DFT results

beta-plumbic oxide, +1.5% biaxial strain parallel to (110) by r²SCAN -> lowest zone-center optical phonon frequency (negative if imaginary) 68.95 cm^-1
W2AlGaS8 (space group Cm), +4.5% shear deformation between [010] and [100] by GGA-PBEsol -> near-Fermi-level density of states (DOS, window half-width ≈ 0.4 eV) 0.194 states/eV per atom, strain energy 5.383 meV per atom, shear stress τ 2.119 GPa
Cd3HgMn2Te6 (space group P3m1) by r2SCAN+rVV10 (remark: not the ground state) -> hole effective mass (harmonic mean over directions) 0.198 mₑ, largest single-site spin moment (m_max) 4.571 Bohr magnetons
TiVS2Te2 (space group P-6m2), lattice parameters set to TiMoS2Te2 values by HSE -> near-Fermi-level density of states (DOS, window half-width ≈ 0.2 eV) 0.324 states/eV per atom, spin polarization ratio near the Fermi energy -79.99 %, largest single-site spin moment (m_max) 1.538 Bohr magnetons